cubic CuGa₂ [Fm3̄m]; r²SCAN, for the best-conducting or the mean polarisation (remark: above a zero of ε1 at 1.96 eV that is too damped to count); lowest plasmon energy for the electric field along the most conductive direction or averaged over directions 14.56 eV
cubic LiCu₂Si [Fm3̄m]; r²SCAN, for the best-conducting or the mean polarisation; lowest plasmon energy for the electric field along the most conductive direction or averaged over directions 2.10 eV
tetragonal Er₁₀Pb₄C₃ [I4/mmm]; r²SCAN, for the best-conducting or the mean polarisation (remark: above a zero of ε1 at 0.61 eV that is too damped to count); lowest plasmon energy for the electric field along the most conductive direction or averaged over directions 14.36 eV
hexagonal SmAl₂C₂ [P6₃/mmc]; r²SCAN, for the best-conducting or the mean polarisation; lowest plasmon energy for the electric field along the most conductive direction or averaged over directions 0.45 eV
cubic Mg₂Hf₆CN₇ [Fm3̄m]; r²SCAN, for the best-conducting or the mean polarisation; lowest plasmon energy for the electric field along the most conductive direction or averaged over directions 2.41 eV
tetragonal BaAcH₄ [P4/mmm], wavelength: 633, thickness: 10; r²SCAN, for the best-conducting or the mean polarisation; lowest plasmon energy for the electric field along the most conductive direction or averaged over directions 1.56 eV
orthorhombic Cs₆AuCd [Amm2]; r²SCAN, for the best-conducting or the mean polarisation; lowest plasmon energy for the electric field along the most conductive direction or averaged over directions 3.96 eV
monoclinic W₂MoO₇F₂ [C2]; r²SCAN, for the best-conducting or the mean polarisation; lowest plasmon energy for the electric field along the most conductive direction or averaged over directions 2.20 eV
La4IrO7 [C2/m]; r²SCAN, for the best-conducting or the mean polarisation; lowest plasmon energy for the electric field along the most conductive direction or averaged over directions 1.54 eV
rhombohedral Sr₃Si₄As [R3̄m]; r²SCAN+rVV10, for the best-conducting or the mean polarisation (remark: above a zero of ε1 at 0.81 eV that is too damped to count); lowest plasmon energy for the electric field along the most conductive direction or averaged over directions 13.74 eV
tetragonal KPt₂Zn₂ [I4/mmm]; r²SCAN, for the best-conducting or the mean polarisation; lowest plasmon energy for the electric field along the most conductive direction or averaged over directions 6.81 eV
orthorhombic Li₃Mg₂Cu₃Ge₂Si [Imm2]; r²SCAN+rVV10, for the best-conducting or the mean polarisation; lowest plasmon energy for the electric field along the most conductive direction or averaged over directions 1.89 eV
LuCuAsO [P4/nmm]; r²SCAN, for the best-conducting or the mean polarisation; lowest plasmon energy for the electric field along the most conductive direction or averaged over directions 1.93 eV
trigonal YSiS [P31m]; r²SCAN, for the best-conducting or the mean polarisation (remark: above a zero of ε1 at 1.25 eV that is too damped to count); lowest plasmon energy for the electric field along the most conductive direction or averaged over directions 17.51 eV
rhombohedral Sr₇LaPt₂ [R3̄m]; r²SCAN, for the best-conducting or the mean polarisation (remark: above a zero of ε1 at 4.10 eV that is too damped to count); lowest plasmon energy for the electric field along the most conductive direction or averaged over directions 7.31 eV
orthorhombic SrHf₂N₃ [Immm]; r²SCAN, for the best-conducting or the mean polarisation; lowest plasmon energy for the electric field along the most conductive direction or averaged over directions 1.96 eV
orthorhombic NaSr₃Si₄ [Pmm2]; r²SCAN, for the best-conducting or the mean polarisation; lowest plasmon energy for the electric field along the most conductive direction or averaged over directions 0.80 eV
tetragonal ZnHf₂S₄ [P4̄m2]; r²SCAN, for the best-conducting or the mean polarisation (remark: above a zero of ε1 at 1.80 eV that is too damped to count); lowest plasmon energy for the electric field along the most conductive direction or averaged over directions 19.80 eV
tetragonal SrLa₂Bi₂O₂ [I4/mmm]; r²SCAN, for the best-conducting or the mean polarisation; lowest plasmon energy for the electric field along the most conductive direction or averaged over directions 2.25 eV
cubic MgHf₄S₈ [F4̄3m]; r²SCAN+rVV10, for the best-conducting or the mean polarisation; lowest plasmon energy for the electric field along the most conductive direction or averaged over directions 1.33 eV
Pr2CuSn4 [Pnma]; r²SCAN, for the best-conducting or the mean polarisation; lowest plasmon energy for the electric field along the most conductive direction or averaged over directions 13.32 eV
cubic Ba₂TaNbO₆ [Fm3̄m]; r²SCAN, for the best-conducting or the mean polarisation; lowest plasmon energy for the electric field along the most conductive direction or averaged over directions 2.03 eV
trigonal ScAl₅N₅ [P3m1]; r²SCAN, for the best-conducting or the mean polarisation (remark: above a zero of ε1 at 1.22 eV that is too damped to count); lowest plasmon energy for the electric field along the most conductive direction or averaged over directions 20.81 eV
MgAl5 [Cmcm]; r²SCAN, for the best-conducting or the mean polarisation; lowest plasmon energy for the electric field along the most conductive direction or averaged over directions 15.02 eV